{"compound": "α-cristobalite SiO2(101) surface with a single-silanol density of 4.9 nm⁻²", "system": "reaction O-SiH3* + N2H4 → O-SiH2(NHNH2)* + H2 (co-reactant's ligand exchange; following O-H* + SiH3(NiPr2) → O-SiH3* + HNiPr2; the grafted Si is bonded to one O of the surface), in-plane supercell area 1.63 nm²", "method": "r²SCAN+rVV10", "Bader charge of the reacting O atom at the transition state [e]": -1.50, "Bader charge of the reacting Si atom at the transition state [e]": 3.01, "Bader charge of the reacting N atom at the transition state [e]": -1.07}